{"formula": "Na2La2PaSe6", "sg": "C2/m", "xc": "r2SCAN+rVV10 shifted to the HSE06 gap", "static refractive index n(0)": 2.28, "ε_inf": 5.21, "index of refraction at 589 nm": 2.54, "birefringence in the long-wavelength limit": 0.184, "Δn at 589 nm": 0.377, "lowest photon energy with direct absorption coefficient α_dir ≥ 1 μm⁻¹ [eV]": 2.11}
{"formula": "Ta2Nb5Al", "sg": "I4/mmm", "xc": "r2SCAN meta-GGA", "average volume per atom [A^3/atom]": 17.8}
{"formula": "Ca3IrAg", "sg": "Fmmm", "xc": "r2SCAN meta-GGA", "number of electrons in occupied 5d states per Ir atom": 8.8, "Ir 5d-band center vs. EF (occupied states) [eV]": -1.92, "number of electrons in occupied 4d states per Ag atom": 9.9, "Ag 4d-band center vs. EF (occupied states) [eV]": -4.84}
{"formula": "C12H13F3N2O4", "sg": "P21", "xc": "r2SCAN+rVV10", "n-type DOS effective mass [m0]": 5.6, "effective density of states in the conduction band at room temperature [cm^-3]": 3.3e+20, "CB1–CB2 separation [eV]": 0.01, "hole eff. mass [m0]": 13, "hole density-of-states effective mass [m0]": 11, "effective DOS Nv (T = 300 K) [cm^-3]": 8.9e+20}
{"formula": "Na2PbVCl6", "sg": "R3", "xc": "r2SCAN+U+rVV10", "conduction-band effective mass parallel to the ab plane [m0]": 1.2, "me*[001] [m0]": 1.2}
{"formula": "Tb9Sb5O5", "sg": "P4/n", "xc": "r2SCAN meta-GGA", "resistivity × MFP, worst axis [×10⁻¹⁶ Ω m²]": 146}
{"formula": "RhAuGe2", "sg": "R-3m", "xc": "r2SCAN meta-GGA", "ε″ (interband, 0.5 eV)": 44, "ε″ (interband, 0.75 eV)": 29, "ε″ (interband, 1 eV)": 21, "ε″ (interband, 1.25 eV)": 19, "ε″ (interband, 1.5 eV)": 18, "ε″ (interband, 2 eV)": 19}
{"formula": "ScZrCu4Al2", "sg": "P4/mmm", "xc": "r2SCAN meta-GGA", "density of states at the Fermi level [per eV per atom]": 0.23}
{"formula": "Ta2VRu5", "sg": "Pbam", "xc": "r2SCAN meta-GGA", "unscreened intraband plasma energy [eV]": 3.29, "lowest unscreened intraband plasma energy over electric-field directions [eV]": 2.81, "first (lowest) plasmon energy [eV]": 11.15, "total solar absorptance of an opaque surface [%]": 41, "visible transmittance T_vis at a film thickness of 10 nm [%]": 11, "hyperbolic bandwidth [eV]": 0.00}
{"formula": "Ta2Ru5B2P", "sg": "P4/mbm", "xc": "r2SCAN meta-GGA", "nearest-neighbour bond length d(Ru–B) [Å]": 2.19, "nearest-neighbour bond length d(Ru–P) [Å]": 2.49, "nearest-neighbour bond length d(Ta–B) [Å]": 2.59}
{"formula": "Ba3Ag3In8", "sg": "Immm", "xc": "r2SCAN meta-GGA", "average volume per atom [A^3/atom]": 27.9}
{"formula": "C6H7CdI2NO", "sg": "P-1", "xc": "r2SCAN+rVV10", "stiffness coefficient c11 [GPa]": 21.0, "stiffness coefficient c12 [GPa]": 4.3, "stiffness coefficient c13 [GPa]": 5.1, "stiffness coefficient c22 [GPa]": 21.6, "stiffness coefficient c23 [GPa]": 10.5, "stiffness coefficient c33 [GPa]": 18.5}
{"formula": "Ca2AgIn", "sg": "Pmma", "xc": "r2SCAN meta-GGA", "remark": "metallic, and in good metals electrons carry most of the heat", "B/G ratio": 3.38, "longitudinal sound velocity [km/s]": 3.40, "S-wave velocity VS [km/s]": 1.57, "mean acoustic wave velocity [km/s]": 1.76, "Debye temp. [K]": 176, "minimum phonon thermal conductivity [W m⁻¹ K⁻¹]": 0.41}
{"formula": "Zn2MnO3", "sg": "Cc", "xc": "r2SCAN+U", "hydrostatic pressure coefficient of the energy gap [meV/GPa]": 2.3, "computed dE_g/d ln V [eV]": -0.32, "computed volume deformation potential of the minimum direct band gap [eV]": -0.32, "logarithmic volume derivative of the magnetic moment": 0.09, "bulk modulus (K) [GPa]": 139}
{"formula": "CdAl4O7", "sg": "C2/c", "xc": "r2SCAN meta-GGA", "n-type DOS effective mass [m0]": 0.42, "effective density of states in the conduction band at room temperature [cm^-3]": 6.9e+18, "CB1–CB2 separation [eV]": 2.36, "hole eff. mass [m0]": 2.2, "hole density-of-states effective mass [m0]": 6.7, "effective DOS Nv (T = 300 K) [cm^-3]": 4.3e+20}
{"formula": "TaCoRuRh", "sg": "Pmmm", "xc": "r2SCAN meta-GGA", "stiffness coefficient c11 [GPa]": 369, "stiffness coefficient c12 [GPa]": 230, "stiffness coefficient c13 [GPa]": 226, "stiffness coefficient c22 [GPa]": 320, "stiffness coefficient c23 [GPa]": 156, "stiffness coefficient c33 [GPa]": 382}